First-principles data

r2SCAN predicts that Cd<sub>2</sub>Pb<sub>2</sub>SSe<sub>3</sub> (Cm, monoclinic) has a V/N of 25.4 Å³ per atom.